Computed values

Formula  Space group  System  Functional  Remark  Result
monoclinic HfO2  P21/c  C on O's site, charge +4, at a 3-fold site of O, C1 symmetry, local vibrational mode: the 3rd highest of 3  HSE06 at r²SCAN's lattice  its lab check passed, but had no case like this; may lie within the host's longitudinal optical band  harmonic frequency 871 1/cm
gas-phase protolysis Ir(MeCp)(cod) + CH3OH → Ir(CH3O)(cod) + MeCpH  -  MeCpH: 1-methylcyclopentadiene, cod: 1,5-cyclooctadiene  transition-state theory with Eckart tunneling on PBE0-D3(BJ)//ωB97X-D3(BJ)  the same calculation in ωB97M-V missed its lab check on rates; part of the path wasn't followed, so the barrier may be higher  log₁₀ of the second-order rate constant (cm³ molecule⁻¹ s⁻¹) in the infinite-pressure limit at 100 °C -34.1; log₁₀ of the second-order rate constant (cm³ molecule⁻¹ s⁻¹) in the infinite-pressure limit at 200 °C -28.5; log₁₀ of the second-order rate constant (cm³ molecule⁻¹ s⁻¹) in the infinite-pressure limit at 300 °C -25.0; log₁₀ of the second-order rate constant (cm³ molecule⁻¹ s⁻¹) in the infinite-pressure limit at 400 °C -23.0
fluorine substituting for oxygen in amorphous indium zinc oxide with In:Zn = 1:5  -  site: O, original coordination: 4 Zn (1.93, 1.99, 2.04, 2.07 Å)  HSE06 (relaxed in HSE06)  a learned potential made the glass; not checked against measurements; one site in one model  O vacancy filling energy relative to ½F<sub>2</sub> (q = 0 empty, q = +1 filled, E<sub>F</sub> at the CBM, negative if exothermic) -4.82 eV; O vacancy filling energy relative to ½F<sub>2</sub> (q = +2 empty, q = +1 filled, E<sub>F</sub> at the CBM, negative if exothermic) -3.98 eV
InGaZnO4  P2/m  Fe migration by the interstitial mechanism, with its cations ordered, path: the lowest for long-range travel along one line, charge +3  HSE06  the supercell may bias an open shell's anisotropy; not checked against measurements  lowest principal component of the activation elastic dipole tensor, transition state minus the orientation average of the ground state (positive if the crystal expands) -3.8 eV; intermediate principal value of the saddle-point elastic dipole tensor relative to the orientation-averaged ground state (positive = expansive) 0.9 eV; highest principal value of the activation elastic dipole tensor (saddle point minus orientation-averaged ground state, positive for expansion) 6.8 eV
amorphous TiO<sub>2</sub> film surface with an areal OH density of 4.1/nm²  -  reaction MoCl5 → MoCl4* + Cl* at a full inhibitor layer of acetylacetone (enol) (bound by Hacac + OH* → C5H7O2* + H2O; 2.0 per nm²), 1.46 nm² supercell, gas pressure 10 Pa  transition-state theory on HSE06-D3(BJ)//r²SCAN+rVV10  not checked against measurements; from a constrained structure, not a true saddle; one patch of a glass that a learned potential made; the top may be a constrained point on the way into the layer; with estimated vibrations  log10 of the first-order rate constant for reaction of the adsorbed species, in s⁻¹, at 400 °C 11.7
β-trisilicon tetranitride  -  Cr<sub>Si</sub> center, ground-state configuration in each charge state  HSE06  the supercell may bias an open shell's anisotropy; not checked against measurements  ΔE^f (q = 0, hydrostatic, ΔV/V<sub>0</sub> = -1.5%) 110 meV; ΔE^f (q = 0, hydrostatic, ΔV/V<sub>0</sub> = +1.5%) -109 meV; strain-induced shift in formation energy under -2% in-plane biaxial strain on (001), charge state q = 0 150 meV; strain-induced shift in formation energy under +2% in-plane biaxial strain on (001), charge state q = 0 -198 meV; ΔE<sub>form</sub> (-1% strain, uniaxial stress ∥ [100], q = 0, most stable orientation) 8 meV; ΔE<sub>form</sub> (+1% strain, uniaxial stress ∥ [100], q = 0, most stable orientation) -50 meV
acid dissociation [WOF<sub>3</sub>(OH)(H<sub>2</sub>O)] ⇌ [WO<sub>2</sub>F<sub>3</sub>(H<sub>2</sub>O)]⁻ + H⁺ in water  -  -  ωB97M-V/SMD//B3LYP-D4 with 12 explicit outer waters  this method missed its lab check; the method's mean absolute error on like measurements is 1.6 log units  −log K<sub>a</sub> at 25 °C -0.7; ΔG°_rxn(25 °C) -4.0 kJ/mol
Li_ad on free-standing ML h-BN  -  -  r²SCAN+rVV10  not checked against measurements  binding energy of the free neutral atom to the sheet (positive if bound) 0.15 eV